Calculated properties

With B2GP-PLYP-D3(BJ)//ωB97X-D3(BJ), we obtain for the gas-phase dissociative ionization e⁻ + SiEt(OMe)3 → Si(OMe)3⁺ + C2H5 + 2 e⁻ (remark: not checked against measurements) a thermochemical threshold energy at 0 K of 9.86 eV.

Calculations on the gas-phase dissociative ionization e⁻ + SiMe4 → SiMe3 + CH3⁺ + 2 e⁻ with PBE0-D3(BJ)//ωB97X-D3(BJ) (remark: not checked against measurements) yield a thermochemical threshold energy at 0 K of 13.78 eV.

Calculations on the gas-phase dissociative ionization e⁻ + B(allyl)Cl2 → B(allyl)Cl + Cl⁺ + 2 e⁻ with CCSD(T)//ωB97X-D3(BJ) (remark: not checked against measurements) yield a thermochemical threshold energy at 0 K of 17.50 eV.

With PBE0-D3(BJ)//ωB97X-D3(BJ), we obtain for the gas-phase dissociative electron attachment e⁻ + B(OEt) → B⁻ + OEt (remark: not checked against measurements; a structure keeps a stray imaginary mode) a thermochemical threshold energy at 0 K of 5.62 eV.

Calculations on the gas-phase electron-impact dissociative ionization WO(OH)2 + e⁻ → OH⁺ + WO(OH) + 2e⁻ with B2GP-PLYP-D3(BJ)//ωB97X-D3(BJ) (remark: not checked against measurements) yield a thermochemical threshold energy at 0 K of 18.34 eV.

Calculations on the gas-phase dissociative ionization e⁻ + TiCl3(OiPr) → TiCl3 + OiPr⁺ (rearranged) + 2 e⁻ with ωB97M-V//ωB97X-D3(BJ) (remark: not checked against measurements) yield a thermochemical threshold energy at 0 K of 9.51 eV.

Calculations on BCl2⁺ formation from gas-phase BFCl2 (e⁻ + BFCl2 → BCl2⁺ + F + 2e⁻) with r2SCAN-D4//ωB97X-D3(BJ) (remark: not checked against measurements) yield a thermochemical threshold energy at 0 K of 14.40 eV.

With ωB97M-V//ωB97X-D3(BJ), we obtain for the gas-phase dissociative electron attachment e⁻ + GeCl3(OSiMe3) → GeCl2(OSiMe3) + Cl⁻ (remark: not checked against measurements) a thermochemical threshold energy at 0 K of 0.32 eV.

Calculations on the gas-phase dissociative ionization e⁻ + Ni(EtCp)F → Ni(EtCp)⁺ + F + 2 e⁻ with PBE0-D3(BJ)//ωB97X-D3(BJ) (remark: not checked against measurements; a ground state's spin is unsure) yield a thermochemical threshold energy at 0 K of 11.74 eV.

Calculations on the dissociative (e,2e) reaction of gas-phase Ge2H4 leading to neutral GeH2GeH and the H⁺ ion (parent molecule: digermene) with ωB97M-V//ωB97X-D3(BJ) (remark: not checked against measurements; unsure, as CCSD(T) disagrees) yield a thermochemical threshold energy at 0 K of 16.16 eV.

With r2SCAN-D4//ωB97X-D3(BJ), we obtain for the gas-phase dissociative electron attachment e⁻ + InBr3(OMe2) → InBr2(OMe2) + Br⁻ (remark: not checked against measurements) a thermochemical threshold energy at 0 K of 0.05 eV.

Calculations on the gas-phase electron-impact dissociative ionization e + W(CO)2(NO) → W(CO)(NO)⁺ + CO + 2e with PBE0-D3(BJ)//ωB97X-D3(BJ) (remark: not checked against measurements; a ground state's spin is unsure) yield a thermochemical threshold energy at 0 K of 9.59 eV.

With ωB97M-V//ωB97X-D3(BJ), we obtain for the gas-phase dissociative electron attachment e⁻ + HfCl3(SMe) → HfCl2(SMe)⁻ + Cl (remark: not checked against measurements; a ground state's spin is unsure) a thermochemical threshold energy at 0 K of 4.20 eV.

Calculations on the loss of F⁻ from ZrF3(NH2) on gas-phase electron attachment to leave neutral ZrF2(NH2) with CCSD(T)//ωB97X-D3(BJ) (remark: not checked against measurements) yield a thermochemical threshold energy at 0 K of 3.35 eV.

With B2GP-PLYP-D3(BJ)//ωB97X-D3(BJ), we obtain for the gas-phase ion-pair formation e⁻ + Al(NEtMe)2 → Al(NEtMe)⁺ + NEtMe⁻ + e⁻ (remark: not checked against measurements) a thermochemical threshold energy at 0 K of 9.15 eV.

With PBE0-D3(BJ)//ωB97X-D3(BJ), we obtain for the loss of Cl⁻ from GeClI on gas-phase electron attachment to leave neutral GeI (remark: not checked against measurements) a thermochemical threshold energy at 0 K of 0.42 eV.

With PBE0-D3(BJ)//ωB97X-D3(BJ), we obtain for the gas-phase ion-pair formation e⁻ + SiH(OEt)2 → Si(OEt)2⁺ + H⁻ + e⁻ (remark: not checked against measurements) a thermochemical threshold energy at 0 K of 9.35 eV.

With r2SCAN-D4//ωB97X-D3(BJ), we obtain for dissociative ionization of gaseous InCl2(NC4H8) by electron impact to give InCl2, rearranged NC4H8⁺ and 2 outgoing electrons (ligand: pyrrolidino) (remark: not checked against measurements) a thermochemical threshold energy at 0 K of 7.41 eV.

Calculations on the gas-phase dissociative electron attachment e⁻ + Mo(CO)5(PMe3) → Mo(CO)4(PMe3)⁻ + CO with PBE0-D3(BJ)//ωB97X-D3(BJ) (remark: not checked against measurements) yield a thermochemical threshold energy at 0 K of 0.39 eV.

Calculations on the gas-phase ion-pair formation e⁻ + CF3CF=CHF → CF3CFCH⁺ (rearranged) + F⁻ + e⁻ (parent molecule: (Z)-1,2,3,3,3-pentafluoropropene) with r2SCAN-D4//ωB97X-D3(BJ) (remark: not checked against measurements) yield a thermochemical threshold energy at 0 K of 9.54 eV.

Calculations on the gas-phase dissociative electron attachment e⁻ + Nb(NtBu)(NEt2)3 → Nb(NtBu)(NEt2)2 + NEt2⁻ with ωB97M-V//ωB97X-D3(BJ) (remark: not checked against measurements) yield a thermochemical threshold energy at 0 K of 2.89 eV.

Calculations on the gas-phase dissociative electron attachment e⁻ + BH2(NMe2) → BH(NMe2) + H⁻ with B2GP-PLYP-D3(BJ)//ωB97X-D3(BJ) (remark: not checked against measurements) yield a thermochemical threshold energy at 0 K of 3.95 eV.

Calculations on the gas-phase dissociative electron attachment e⁻ + Te(NHMe)2 → Te(NHMe) + NHMe⁻ with PBE0-D3(BJ)//ωB97X-D3(BJ) (remark: not checked against measurements) yield a thermochemical threshold energy at 0 K of 1.67 eV.

Calculations on the gas-phase dissociative ionization e⁻ + ZrCl2I → ZrCl2 + I⁺ + 2 e⁻ with PBE0-D3(BJ)//ωB97X-D3(BJ) (remark: not checked against measurements; includes a large, rough spin-orbit shift) yield a thermochemical threshold energy at 0 K of 14.13 eV.

With PBE0-D3(BJ)//ωB97X-D3(BJ), we obtain for the gas-phase ion-pair formation e⁻ + SbHF → SbH⁺ + F⁻ + e⁻ (remark: not checked against measurements) a thermochemical threshold energy at 0 K of 9.59 eV.

With r2SCAN-D4//ωB97X-D3(BJ), we obtain for the gas-phase dissociative ionization e⁻ + TaEtCl4 → TaEtCl3 + Cl⁺ + 2 e⁻ (remark: not checked against measurements) a thermochemical threshold energy at 0 K of 17.01 eV.

Calculations on the gas-phase dissociative electron attachment e⁻ + Ir(C5Me5)(C2H4) → Ir(C2H4)⁻ + C5Me5 with ωB97M-V//ωB97X-D3(BJ) (remark: not checked against measurements; a ground state's spin is unsure; spin-contaminated) yield a thermochemical threshold energy at 0 K of 3.55 eV.

Calculations on the dissociative (e,2e) reaction of gas-phase MnBr(CO)5 leading to neutral Mn(CO)5 and the Br⁺ ion with r2SCAN-D4//ωB97X-D3(BJ) (remark: not checked against measurements; the double hybrid and the other functionals disagree) yield a thermochemical threshold energy at 0 K of 14.47 eV.

Calculations on the gas-phase ion-pair formation e⁻ + AsPhCl2 → AsPhCl⁺ + Cl⁻ + e⁻ with B2GP-PLYP-D3(BJ)//ωB97X-D3(BJ) (remark: not checked against measurements) yield a thermochemical threshold energy at 0 K of 7.11 eV.

With CCSD(T)//ωB97X-D3(BJ), we obtain for the gas-phase electron-impact dissociative ionization RhF + e⁻ → F⁺ + Rh + 2e⁻ (remark: not checked against measurements; a ground state's spin is unsure; an atom's spin-orbit lowering may be too small) a thermochemical threshold energy at 0 K of 21.28 eV.

With B2GP-PLYP-D3(BJ)//ωB97X-D3(BJ), we obtain for the gas-phase dissociative electron attachment e⁻ + Se(NH2)(NEtMe) → Se(NH2)⁻ + NEtMe (remark: not checked against measurements) a thermochemical threshold energy at 0 K of 0.62 eV.

With PBE0-D3(BJ)//ωB97X-D3(BJ), we obtain for the gas-phase dissociative electron attachment e⁻ + GeMe3(CH2Ph) → GeMe2(CH2Ph)⁻ + CH3 (remark: not checked against measurements) a thermochemical threshold energy at 0 K of 1.89 eV.